Simulation summary

Molybdenum in an interstitial position in GaN (gallium nitride) (charge +2, spin 1, about Cs symmetry, nucleus: N with 4 Ga at 1.99 to 2.06 Å and 1 Mo at 2.25 Å, 2.25 Å from the atom with the most spin, mean of 2 alike) was studied in HSE06 hybrid DFT, where its smallest-magnitude principal value of the ¹⁴N hyperfine tensor equals 0.16 MHz, its intermediate-magnitude principal value of the ¹⁴N hyperfine tensor equals 0.57 MHz, its ¹⁴N hyperfine A-tensor eigenvalue with the largest absolute value equals 4.22 MHz and its core spin-polarisation contribution to the ¹⁴N Fermi contact term equals -1.17 MHz.
Boron substituting for silicon complexed with phosphorus substituting for silicon in Si$_{2}$N$_{2}$O in No. 36 (charge +1, spin 1/2, about C1 symmetry, nucleus: N with 1 B at 1.66 Å and 2 Si at 1.81 to 1.82 Å, with the most spin) was studied in HSE06 hybrid DFT (remark: not fully relaxed), where its smallest-magnitude principal value of the ¹⁴N hyperfine tensor equals -6.95 MHz, its intermediate-magnitude principal value of the ¹⁴N hyperfine tensor equals -7.11 MHz, its ¹⁴N hyperfine A-tensor eigenvalue with the largest absolute value equals 109 MHz and its core spin-polarisation contribution to the ¹⁴N Fermi contact term equals -38.6 MHz.
Lithium substituting for aluminum complexed with zinc substituting for aluminum in AlN (aluminum nitride) (charge 0, spin 3/2, about Cs symmetry, nucleus: N with 3 Al at 1.89 to 1.92 Å and 1 Li at 2.13 Å, with the most spin, mean of 2 alike) was studied in HSE06 hybrid DFT, where its smallest-magnitude principal value of the ¹⁴N hyperfine tensor equals -5.16 MHz, its intermediate-magnitude principal value of the ¹⁴N hyperfine tensor equals -5.24 MHz, its ¹⁴N hyperfine A-tensor eigenvalue with the largest absolute value equals 29.5 MHz and its core spin-polarisation contribution to the ¹⁴N Fermi contact term equals -11.4 MHz.
Within HSE06 hybrid DFT, indium substituting for hafnium complexed with nitrogen substituting for oxygen in monoclinic HfO$_{2}$ (charge +3, spin 1/2, on the O site with 3 Hf at a mean 2.08 Å, about C1 symmetry, nucleus: N with 2 O at 1.34 to 1.37 Å and 2 Hf at 2.43 to 2.58 Å, part of the defect and with the most spin) is found to have a smallest-magnitude principal value of the ¹⁴N hyperfine tensor of 0.39 MHz, an intermediate-magnitude principal value of the ¹⁴N hyperfine tensor of 2.03 MHz, a ¹⁴N hyperfine A-tensor eigenvalue with the largest absolute value of 124 MHz and a core spin-polarisation contribution to the ¹⁴N Fermi contact term of -40.5 MHz.
Within HSE06 hybrid DFT, Cd on Si's site in beta-Si3N4 in P63/m (charge -1, spin 1/2, about Cs symmetry, nucleus: N with 2 Si at 1.73 Å and 1 Cd at 2.14 Å, with the most spin) is found to have a smallest-magnitude principal value of the ¹⁴N hyperfine tensor of -9.57 MHz, an intermediate-magnitude principal value of the ¹⁴N hyperfine tensor of -10.4 MHz, a ¹⁴N hyperfine A-tensor eigenvalue with the largest absolute value of 98.9 MHz and a core spin-polarisation contribution to the ¹⁴N Fermi contact term of -36.1 MHz.